First-principles data

Calculations on substitutional Gd on the B site in h-boron nitride in P6₃/mmc with r2SCAN+rVV10 yield a Q_Bader(Gd), q = 0 of 1.91 e and a Q_Bader(Gd), q = -1 of 1.79 e.
Calculations on substitutional Gd on the Ga site in wurtzite gallium(III) nitride in P6₃mc with r2SCAN yield a Q_Bader(Gd), q = 0 of 1.88 e.
With r2SCAN, we obtain for substitutional Gd on the Zr site in monoclinic zirconium oxide in P2₁/c (remark: this charge state isn't settled) a Q_Bader(Gd), q = +1 of 2.19 e.
With r2SCAN, we obtain for substitutional Gd on the Zr site in ordered Hf₀.₅Zr₀.₅O₂ in P2₁ (chemically ordered alloy) a Q_Bader(Gd), q = +1 of 2.20 e and a Q_Bader(Gd), q = -1 of 2.20 e.
With r2SCAN+rVV10, we obtain for Gd on W's site in 2H-WS2 in P63/mmc (remark: this charge state isn't settled) a Q_Bader(Gd), q = 0 of 1.61 e and a Q_Bader(Gd), q = -1 of 1.59 e.
With r2SCAN, we obtain for substitutional Gd on the Si site in beta-trisilicon tetranitride (remark: this charge state isn't settled) a Q_Bader(Gd), q = +2 of 2.03 e and a Q_Bader(Gd), q = +1 of 2.01 e.
Calculations on substitutional Gd on the Si site in zirconium orthosilicate in I4₁/amd with r2SCAN yield a Q_Bader(Gd), q = +3 of 2.10 e, a Q_Bader(Gd), q = +2 of 2.12 e and a Q_Bader(Gd), q = -1 of 2.13 e.
Calculations on a substitutional Gd atom in cubic diamond (carbon) with r2SCAN (remark: this charge state isn't settled) yield a Q_Bader(Gd), q = +1 of 1.53 e.